1. ZnCrO<sub>3</sub> (C2/c): r2SCAN+U cell volume per atom 10.5 Å3/atom
2. CaBiO<sub>2</sub>At (I4mm): DFT (r2SCAN) cell volume per atom 22.3 Å3/atom
3. Y2Ru2Si2B (C2/m): DFT (r2SCAN) cell volume per atom 17.2 Å3/atom
4. Sc4Co (I41/amd): DFT (r2SCAN) cell volume per atom 22.1 Å3/atom
5. Cd<sub>2</sub>Ge<sub>3</sub>O<sub>8</sub> (C2/m): DFT (r2SCAN) cell volume per atom 11.4 Å3/atom
6. ordered Sr<sub>0.5</sub>Ca<sub>0.5</sub> (P4/nmm): DFT (r2SCAN) cell volume per atom 49.7 Å3/atom
7. ScPuCl<sub>6</sub> (C2/m): r2SCAN+rVV10 cell volume per atom 27.2 Å3/atom
8. Ca<sub>2</sub>MnZn<sub>3</sub>Ge<sub>4</sub> (P-4m2): DFT (r2SCAN) cell volume per atom 19.1 Å3/atom
9. V12RhGe3 (Pmmm): DFT (r2SCAN) cell volume per atom 13.3 Å3/atom
10. Zr<sub>3</sub>Ni<sub>8</sub>Zn (R3m): DFT (r2SCAN) cell volume per atom 13.2 Å3/atom
11. C<sub>12</sub>H<sub>9</sub>N<sub>2</sub>O<sub>5</sub>PV (P2<sub>1</sub>/m): r2SCAN+rVV10 cell volume per atom 9.8 Å3/atom
12. PbPt(SO4)2 (C2/m): DFT (r2SCAN) cell volume per atom 14.7 Å3/atom